DFT results

Calculations on cubic scandium nitride with r2SCAN with spin–orbit coupling (remark: The undoped crystal's own electrons and holes change the coefficient by 10 μV/K or more up to 10¹⁹ per cm³ at 600 K and up to 10²⁰ at 900 K, and the second set's often at heavier doping and lower temperature too. Those values, of which some even have their sign reversed, hang on the gap, and on giving electrons and holes the same relaxation time. r2SCAN usually makes a gap too narrow. HSE06 gives these bands a gap of 0.91 eV) yield a ni(300 K) of 3.6e+16 per cm³, a ni(600 K) of 2.4e+18 per cm³ and a ni(900 K) of 1.3e+19 per cm³.

Calculations on RuAl2 (space group I4/mmm, #139) with HSE06 with spin–orbit coupling yield a ni(300 K) of 4.4e+15 per cm³, a ni(600 K) of 1.2e+18 per cm³ and a ni(900 K) of 1.1e+19 per cm³.

Calculations on InSbS4 (space group P2/m, #10) with r2SCAN with spin–orbit coupling (remark: The undoped crystal's own electrons and holes change the coefficient by 10 μV/K or more up to 10¹⁸ per cm³ at 600 K and up to 10¹⁹ at 900 K, and the second set's often at heavier doping and lower temperature too. Those values, of which some even have their sign reversed, hang on the gap, and on giving electrons and holes the same relaxation time. r2SCAN usually makes a gap too narrow. HSE06 gives these bands a gap of 1.13 eV) yield a ni(300 K) of 4e+14 per cm³, a ni(600 K) of 3.5e+17 per cm³ and a ni(900 K) of 5e+18 per cm³.

With HSE06 with spin–orbit coupling, we obtain for Sr2MgBiP (space group Cmc21, #36) a ni(600 K) of 1.8e+15 per cm³ and a ni(900 K) of 8.4e+16 per cm³.

With r2SCAN with spin–orbit coupling, we obtain for Be2SnGeP4 (space group I-4) a ni(600 K) of 7.4e+14 per cm³ and a ni(900 K) of 6.6e+16 per cm³.

Calculations on Sr5Bi2O2 (space group P4/mmm, #123) with r2SCAN with spin–orbit coupling (remark: The undoped crystal's own electrons and holes change the coefficient by 10 μV/K or more up to 10¹⁸ per cm³ at 600 K and up to 10¹⁹ at 900 K, and the second set's often at heavier doping and lower temperature too. Those values hang on the gap, and on giving electrons and holes the same relaxation time. r2SCAN usually makes a gap too narrow. HSE06 gives these bands a gap of 0.63 eV) yield a ni(300 K) of 3.9e+14 per cm³, a ni(600 K) of 1.2e+17 per cm³ and a ni(900 K) of 1.2e+18 per cm³.

Calculations on Sn2TeSe6 (space group C2/m) with r2SCAN with spin–orbit coupling (remark: The undoped crystal's own electrons and holes change the coefficient by 10 μV/K or more up to 10¹⁹ per cm³ at 600 K and up to 10²⁰ at 900 K, and the second set's often at heavier doping and lower temperature too. Those values, of which some even have their sign reversed, hang on the gap, and on giving electrons and holes the same relaxation time. r2SCAN usually makes a gap too narrow. HSE06 gives these bands a gap of 0.58 eV) yield a ni(300 K) of 4.3e+16 per cm³, a ni(600 K) of 3.1e+18 per cm³ and a ni(900 K) of 1.8e+19 per cm³.

With r2SCAN with spin–orbit coupling, we obtain for CaRh2Ge2 (space group I4/mmm) (remark: The undoped crystal's own electrons and holes change the coefficient by 10 μV/K or more up to 10²¹ per cm³ at 300 K, up to 10²¹ at 600 K and up to 10²¹ at 900 K, and the second set's often at heavier doping and lower temperature too. Those values hang on the overlap, and on giving electrons and holes the same relaxation time. HSE06 gives these bands no gap) a ni(300 K) of 5.1e+21 per cm³, a ni(600 K) of 5.2e+21 per cm³ and a ni(900 K) of 5.2e+21 per cm³.

With r2SCAN with spin–orbit coupling, we obtain for InRhO3 (space group Pnma) (remark: The undoped crystal's own electrons and holes change the coefficient by 10 μV/K or more up to 10¹⁹ per cm³ at 900 K, and the second set's often at heavier doping and lower temperature too. Those values, of which some even have their sign reversed, hang on the gap, and on giving electrons and holes the same relaxation time. r2SCAN usually makes a gap too narrow. HSE06 gives these bands a gap of 2.17 eV) a ni(600 K) of 3.6e+16 per cm³ and a ni(900 K) of 1.9e+18 per cm³.

With r2SCAN with spin–orbit coupling, we obtain for ordered Ba0.5Sr0.5CuSeF (space group P4mm, #99) a ni(900 K) of 1.6e+15 per cm³.

With HSE06 with spin–orbit coupling, we obtain for Bi2Ge3Te6 (space group R-3m) a ni(300 K) of 1.6e+17 per cm³, a ni(600 K) of 5.2e+18 per cm³ and a ni(900 K) of 2.2e+19 per cm³.

Calculations on ordered HgTe0.25Se0.5S0.25 (space group I-42m, #121) with r2SCAN with spin–orbit coupling (remark: The undoped crystal's own electrons and holes change the coefficient by 10 μV/K or more up to 10¹⁹ per cm³ at 300 K, up to 10²⁰ at 600 K and up to 10²⁰ at 900 K, and the second set's often at heavier doping and lower temperature too. Those values, of which some even have their sign reversed, hang on the gap, and on giving electrons and holes the same relaxation time. r2SCAN usually makes a gap too narrow. HSE06 gives these bands a gap of 0.03 eV) yield a ni(300 K) of 2.9e+18 per cm³, a ni(600 K) of 9e+18 per cm³ and a ni(900 K) of 1.9e+19 per cm³.

With HSE06 with spin–orbit coupling, we obtain for Ca5Si3 (space group I4/mcm) a ni(300 K) of 1e+20 per cm³, a ni(600 K) of 1.8e+20 per cm³ and a ni(900 K) of 3e+20 per cm³.

Calculations on RuSbAs (space group Pmn21, #31) with HSE06 with spin–orbit coupling yield a ni(600 K) of 7.5e+16 per cm³ and a ni(900 K) of 1.9e+18 per cm³.

Calculations on Cd4BeTe5 (space group I-4, #82) with r2SCAN with spin–orbit coupling yield a ni(900 K) of 3.9e+15 per cm³.

Calculations on HfTiS4 (space group C2/m) with HSE06 with spin–orbit coupling yield a ni(600 K) of 4e+15 per cm³ and a ni(900 K) of 2.9e+17 per cm³.

Calculations on chalcopyrite In0.5Ga0.5Sb with r2SCAN with spin–orbit coupling (remark: The undoped crystal's own electrons and holes change the coefficient by 10 μV/K or more up to 10¹⁸ per cm³ at 300 K, up to 10¹⁹ at 600 K and up to 10¹⁹ at 900 K, and the second set's often at heavier doping and lower temperature too. Those values, of which some even have their sign reversed, hang on the gap, and on giving electrons and holes the same relaxation time. r2SCAN usually makes a gap too narrow. HSE06 gives these bands a gap of 0.39 eV) yield a ni(300 K) of 9.7e+16 per cm³, a ni(600 K) of 7e+17 per cm³ and a ni(900 K) of 3e+18 per cm³.

With HSE06 with spin–orbit coupling, we obtain for Ca2Bi2O2Se3 (space group C2/m) a ni(600 K) of 3.7e+15 per cm³ and a ni(900 K) of 2e+17 per cm³.

Calculations on BaPb (space group Cmcm, #63) with HSE06 with spin–orbit coupling yield a ni(300 K) of 4.4e+20 per cm³, a ni(600 K) of 4.8e+20 per cm³ and a ni(900 K) of 5.6e+20 per cm³.

With r2SCAN with spin–orbit coupling, we obtain for AgBiSCl2 (space group Cmcm) (remark: The undoped crystal's own electrons and holes change the coefficient by 10 μV/K or more up to 10¹⁹ per cm³ at 900 K, and the second set's often at heavier doping and lower temperature too. Those values hang on the gap, and on giving electrons and holes the same relaxation time. r2SCAN usually makes a gap too narrow. HSE06 gives these bands a gap of 1.55 eV) a ni(600 K) of 1.9e+16 per cm³ and a ni(900 K) of 7.9e+17 per cm³.

With r2SCAN with spin–orbit coupling, we obtain for Ca3BiP (space group Pnma, #62) (remark: The undoped crystal's own electrons and holes change the coefficient by 10 μV/K or more up to 10¹⁸ per cm³ at 900 K, and the second set's often at heavier doping and lower temperature too. Those values hang on the gap, and on giving electrons and holes the same relaxation time. r2SCAN usually makes a gap too narrow. HSE06 gives these bands a gap of 1.12 eV) a ni(600 K) of 7.9e+14 per cm³ and a ni(900 K) of 8.1e+16 per cm³.

Calculations on K2Ag4S3 (space group C2/m) with r2SCAN with spin–orbit coupling (remark: The undoped crystal's own electrons and holes change the coefficient by 10 μV/K or more up to 10¹⁹ per cm³ at 600 K and up to 10¹⁹ at 900 K, and the second set's often at heavier doping and lower temperature too. Those values hang on the gap, and on giving electrons and holes the same relaxation time. r2SCAN usually makes a gap too narrow. HSE06 gives these bands a gap of 0.88 eV) yield a ni(300 K) of 7.4e+15 per cm³, a ni(600 K) of 9.1e+17 per cm³ and a ni(900 K) of 6.3e+18 per cm³.

Calculations on GeP2Se6 (space group R3, #146) with HSE06 with spin–orbit coupling yield a ni(600 K) of 4.8e+15 per cm³ and a ni(900 K) of 3.1e+17 per cm³.

With r2SCAN with spin–orbit coupling, we obtain for copper gallium telluride (space group R3m, #160) (remark: The undoped crystal's own electrons and holes change the coefficient by 10 μV/K or more up to 10²⁰ per cm³ at 300 K, up to 10²¹ at 600 K and up to 10²¹ at 900 K, and the second set's often at heavier doping and lower temperature too. Those values, of which some even have their sign reversed, hang on the overlap, and on giving electrons and holes the same relaxation time. r2SCAN can close a real gap. HSE06 gives these bands no gap) a ni(300 K) of 2.1e+20 per cm³, a ni(600 K) of 2.6e+20 per cm³ and a ni(900 K) of 3.3e+20 per cm³.

Calculations on Bi2ZnO4 (space group C2/m, #12) with r2SCAN with spin–orbit coupling yield a ni(900 K) of 7.3e+14 per cm³.

Calculations on HgCdS2 (space group P3m1) with r2SCAN with spin–orbit coupling (remark: The undoped crystal's own electrons and holes change the coefficient by 10 μV/K or more up to 10¹⁸ per cm³ at 600 K and up to 10¹⁹ at 900 K, and the second set's often at heavier doping and lower temperature too. Those values, of which some even have their sign reversed, hang on the gap, and on giving electrons and holes the same relaxation time. r2SCAN usually makes a gap too narrow. HSE06 gives these bands a gap of 1.17 eV) yield a ni(600 K) of 6.2e+16 per cm³ and a ni(900 K) of 7.9e+17 per cm³.

With r2SCAN with spin–orbit coupling, we obtain for LaPdP (space group P63/mmc, #194) (remark: The undoped crystal's own electrons and holes change the coefficient by 10 μV/K or more up to 10²⁰ per cm³ at 300 K, up to 10²¹ at 600 K and up to 10²¹ at 900 K, and the second set's often at heavier doping and lower temperature too. Those values, of which some even have their sign reversed, hang on the overlap, and on giving electrons and holes the same relaxation time. r2SCAN can close a real gap. HSE06 gives these bands no gap) a ni(300 K) of 5e+20 per cm³, a ni(600 K) of 5.6e+20 per cm³ and a ni(900 K) of 6.7e+20 per cm³.

With r2SCAN with spin–orbit coupling, we obtain for defect chalcopyrite ZnGa2Te4 (space group I-4) a ni(600 K) of 5.5e+14 per cm³ and a ni(900 K) of 5.3e+16 per cm³.

Calculations on 3R-zirconium dichloride (space group R3m, #160) with HSE06 with spin–orbit coupling yield a ni(900 K) of 7e+16 per cm³.

Calculations on ordered SnTe0.25Se0.5S0.25 (space group P2/m, #10) with HSE06 with spin–orbit coupling yield a ni(300 K) of 2.1e+19 per cm³, a ni(600 K) of 3.4e+19 per cm³ and a ni(900 K) of 5.7e+19 per cm³.

With r2SCAN with spin–orbit coupling, we obtain for Sb2Se2S (space group R3m, #160) (remark: The undoped crystal's own electrons and holes change the coefficient by 10 μV/K or more up to 10¹⁸ per cm³ at 600 K and up to 10¹⁹ at 900 K, and the second set's often at heavier doping and lower temperature too. Those values hang on the gap, and on giving electrons and holes the same relaxation time. r2SCAN usually makes a gap too narrow. HSE06 gives these bands a gap of 0.55 eV) a ni(300 K) of 3.3e+15 per cm³, a ni(600 K) of 6.5e+17 per cm³ and a ni(900 K) of 5.8e+18 per cm³.

With r2SCAN with spin–orbit coupling, we obtain for Cu3VTeS3 (space group R3m, #160) (remark: The undoped crystal's own electrons and holes change the coefficient by 10 μV/K or more up to 10¹⁸ per cm³ at 900 K, and the second set's often at heavier doping and lower temperature too. Those values hang on the gap, and on giving electrons and holes the same relaxation time. r2SCAN usually makes a gap too narrow. HSE06 gives these bands a gap of 1.56 eV) a ni(600 K) of 4.3e+16 per cm³ and a ni(900 K) of 1.7e+18 per cm³.